RPBE//rev-vdW-DF2 predicts that the reaction MoO(C2H5)Cl3* + H* → MoOCl3* + C2H6* on the Mo(110) surface (remark: this method puts whole depositions too far uphill) has a reaction energy with each species adsorbed separately of -0.57 eV.

rev-vdW-DF2//r²SCAN+rVV10 gives the etch step *RuO + *O → RuO2(g) (the Ru is an adatom, and takes O from the terrace) on Ru(0001) with 4.0 O/nm² on the terrace (1.01 nm² supercell) (remark: not checked against measurements; a structure isn't fully relaxed; its electronic state is in doubt; the open-shell product is less sure) a reaction energy including product desorption of 4.37 eV, a desorption energy (E_des) of the gas-phase product of 4.19 eV and an energy to desorb the gaseous product from its lowest-energy adsorbed form found of 4.85 eV.